DFT results

DFT-PBEsol predicts that the point defect Se_S^{×} in orthorhombic BaLaCuS2Se (Cmcm, No. 63) (36-atom cell, chemical potentials of the pure elements) has a formation energy of 0.3 eV.
GAM gives Ni substituting for Cu (site 2 of 2) in Cu3Sn (I4/mmm) (1 in 24) a density of states within about 0.4 eV of the Fermi level of 0.255 states/eV per atom.
DFT-r2SCAN predicts that the (010) face of monoclinic Fe2Nb2O7 (iron niobium oxide) (C2/m, No. 12) (8.1 Å thick film) has a magnetic moment of 0.7 μB/atom.
DFT-r2SCAN gives the point defect Ti_Ga^{×} in hexagonal intermetallic Ti3Ir2Ga3 (P-62m, No. 189) (supercell size: 24 atoms) a density of states within about 0.4 eV of the Fermi level of 0.603 states/eV per atom.
DFT (LDA) predicts that the point defect Si_Ga in trigonal GaAl5N3P3 (P3m1, No. 156) (1 out of 4) has a calculated gap between filled and empty levels of 0.000 eV.
DFT-r2SCAN gives the (100) face of monoclinic CoVS3 (cobalt vanadium sulfide) (P2_1/m, No. 11) (11.6 Å thick film) (remark: doubtful: the average over energy may be far from the value at the Fermi level itself, and can even change the other way) a density of states within about 0.2 eV of the Fermi level of 0.613 states/eV per atom.
PBE0 predicts that Li substituting for Sn in Ruddlesden-Popper Ba2SnO4 (I4/mmm) (1 in 5) has a calculated widest gap near the Fermi level of 2.950 eV, a calculated gap between filled and empty levels of 0.000 eV, a net spin moment of the cell of 3 μB and a largest spin moment on one atom of 0.839 μB.
DFT-r2SCAN gives orthorhombic Sc3ZnS (scandium zinc sulfide) (Cmcm, No. 63) a formation energy of -1.0 eV/atom.